Relaxed structures from a DFT study of SiH2Cl2 adsorbed on fluorinated rutile GeO2(110), with 5.6 terminal F and 5.6 bridging F per nm²

They can include metastable forms and reference structures, such as a clean host or a free molecule. Learned potentials proposed many of the starting structures, and made any amorphous part.

A slab (Cl2F24Ge48H2O84Si), relaxed in r2SCAN+rVV10 with the first 78 atoms held:
161
Lattice="10.6193 0 0 3.3333 10.0826 0 0 0 34" pbc="T T F"
F 0.001 0 5
F 2.326 1.68 5
F 4.652 3.361 5
F 6.977 5.042 5
F 9.302 6.722 5
F 11.627 8.402 5
F 6.473 0.841 5.663
F 8.798 2.521 5.663
F 11.123 4.201 5.662
F 2.83 5.882 5.662
F 5.155 7.562 5.662
F 7.481 9.243 5.663
Ge 0 0.001 6.717
Ge 2.326 1.681 6.717
Ge 4.651 3.361 6.717
Ge 6.977 5.042 6.717
Ge 9.302 6.722 6.717
Ge 11.627 8.403 6.717
O 8.725 0.173 6.83
O 4.22 1.508 6.831
O 11.05 1.853 6.83
O 6.546 3.189 6.831
O 2.756 3.534 6.83
O 8.871 4.869 6.831
O 5.082 5.214 6.83
O 11.197 6.55 6.83
O 7.407 6.895 6.83
O 2.903 8.23 6.83
O 9.733 8.575 6.83
O 5.228 9.91 6.83
Ge 5.31 0.001 6.934
Ge 7.635 1.681 6.933
Ge 9.961 3.361 6.933
Ge 1.667 5.042 6.933
Ge 3.992 6.722 6.933
Ge 6.318 8.403 6.933
O 6.473 0.841 8.081
O 8.798 2.521 8.082
O 11.123 4.201 8.081
O 2.829 5.882 8.081
O 5.155 7.562 8.081
O 7.48 9.243 8.081
O 0.001 0 8.687
O 2.326 1.681 8.687
O 4.651 3.361 8.687
O 6.977 5.042 8.687
O 9.302 6.722 8.687
O 11.628 8.402 8.687
Ge 1.163 0.841 9.883
Ge 3.489 2.521 9.883
Ge 5.814 4.201 9.883
Ge 8.139 5.882 9.883
Ge 10.465 7.562 9.883
Ge 12.79 9.243 9.883
O 8.341 0.704 9.957
Ge 6.473 0.841 10.008
O 4.604 0.977 9.957
O 10.666 2.385 9.957
Ge 8.798 2.521 10.009
O 6.93 2.657 9.957
O 2.373 4.065 9.957
Ge 11.123 4.201 10.009
O 9.255 4.338 9.958
O 4.698 5.745 9.957
Ge 2.83 5.882 10.008
O 11.581 6.018 9.957
O 7.023 7.426 9.957
Ge 5.155 7.562 10.008
O 3.287 7.699 9.958
O 9.349 9.106 9.957
Ge 7.481 9.243 10.008
O 5.612 9.379 9.957
O 0 0.001 11.112
O 2.326 1.681 11.112
O 4.651 3.361 11.112
O 6.976 5.042 11.112
O 9.302 6.722 11.112
O 11.627 8.403 11.112
O 6.472 0.841 11.883
O 8.801 2.525 11.887
O 11.123 4.203 11.888
O 2.825 5.88 11.887
O 5.155 7.562 11.884
O 7.48 9.243 11.885
Ge 0 0 12.987
O 8.751 0.138 13.035
O 4.195 1.544 13.04
Ge 2.325 1.681 12.988
O 11.077 1.816 13.04
O 6.52 3.225 13.037
Ge 4.651 3.361 12.986
O 2.784 3.496 13.041
O 8.843 4.907 13.043
Ge 6.975 5.042 12.986
O 5.107 5.178 13.036
O 11.169 6.588 13.044
Ge 9.302 6.723 12.987
O 7.432 6.859 13.038
O 2.876 8.266 13.037
Ge 11.627 8.404 12.986
O 9.759 8.54 13.038
O 5.202 9.945 13.039
Ge 5.31 0.001 13.113
Ge 7.636 1.682 13.105
Ge 9.968 3.367 13.125
Ge 12.279 5.037 13.126
Ge 3.99 6.721 13.106
Ge 6.317 8.402 13.113
O 6.476 0.84 14.308
O 8.796 2.518 14.306
O 11.123 4.2 14.326
O 2.833 5.883 14.307
O 5.153 7.561 14.308
O 7.481 9.242 14.31
O 2.325 1.678 14.911
O 4.658 3.361 14.911
O 6.965 5.046 14.912
O 9.296 6.73 14.912
O 11.626 8.417 14.912
O 3.332 10.078 14.912
Ge 1.161 0.84 16.059
Ge 3.49 2.522 16.051
Ge 5.811 4.203 16.063
Ge 8.134 5.883 16.052
Ge 10.466 7.566 16.051
Ge 12.791 9.244 16.064
O 8.368 0.674 16.182
O 4.58 1.014 16.163
O 10.684 2.332 16.172
O 6.905 2.695 16.168
O 2.416 4.029 16.162
O 9.209 4.377 16.16
O 4.72 5.711 16.176
O 11.557 6.074 16.157
O 7.048 7.391 16.171
O 3.259 7.732 16.171
O 9.375 9.072 16.171
O 5.586 9.416 16.167
Ge 6.472 0.843 16.276
Ge 8.796 2.524 16.254
Ge 2.828 5.883 16.26
Ge 5.153 7.564 16.277
Ge 7.48 9.244 16.275
Ge 11.124 4.203 16.374
F 2.334 1.688 17.325
F 4.661 3.358 17.333
F 6.967 5.045 17.334
F 9.306 6.715 17.331
F 11.624 8.409 17.332
F 3.338 10.066 17.328
H 11.122 4.208 17.888
F 6.469 0.852 17.997
F 8.812 2.572 17.989
F 2.782 5.855 17.988
F 5.148 7.563 17.997
F 7.48 9.246 17.994
F 11.156 1.825 19.396
Cl 12.337 10.03 20.109
Si 10.086 1.601 20.547
H 9.234 2.782 20.664
Cl 0.501 1.312 22.263
